crystal; system; theory; remark; local s spin magnetization inside the PAW sphere [electrons]; p-electron spin moment of the atom within its PAW sphere [electrons]; d-orbital spin population in the atom's PAW sphere [electrons]
amorphous In-Ga-Zn oxide (In:Ga:Zn = 3:2:1); "In atom (neighbours O at 2.10, 2.11, 2.16, 2.17 and 2.21 Å; nearest metal Zn at 3.37 Å; 5.11 Å from the defect) at an O vacancy (charge +1; the missing O was bonded to 3 In; nearest metals In at 2.1 Å, In at 2.2 Å, In at 2.3 Å, Ga at 3.0 Å and Ga at 3.4 Å)"; LAK on r2SCAN geometries; "a learned potential made the glass; it may ionize in a larger cell; this form is never the stable one in HSE06"; 0.003; 0.001; 0.000